Simulation summary

formula & symmetry & case & theory & V/N [Å³/atom] \\
\hline
Ba0.75Ca0.25WO4 & I4_1/a & random solid solution & DFT (r2SCAN) & 15.9 \\